Sc4Au3Sn [R-3m] | DFT-r2SCAN | L* (CIELAB colour) 68 | redness (a*) 0.00 | color parameter b* -6 | C* 6
Ca5Pd2Au [I4/mcm, no. 140] | DFT-r2SCAN | L* (CIELAB colour) 82 | redness (a*) 0.00 | color parameter b* 11 | C* 11
Hf2Pt9Ag [P4/mmm, no. 123] | DFT-r2SCAN | L* (CIELAB colour) 83 | redness (a*) -4 | color parameter b* 1 | C* 4
LaPtInGa2 [P4/nmm] | DFT-r2SCAN | L* (CIELAB colour) 81 | redness (a*) 1 | color parameter b* 4 | C* 4